Calculated properties

crystal, symmetry, functional, result
Al(HPO4)(H2PO4)·4H2O, P21, r2SCAN+rVV10, valence-band density-of-states effective mass 17 mₑ; effective density of states for holes at T = 300 K 1.8e+21 cm^-3; energy spacing of the two uppermost valence bands 0.00 eV
NiPNO5, Pmn21, r2SCAN+U+rVV10, valence-band density-of-states effective mass 11 mₑ; effective density of states for holes at T = 300 K 9e+20 cm^-3; splitting between the top valence band and the next same-spin band 0.13 eV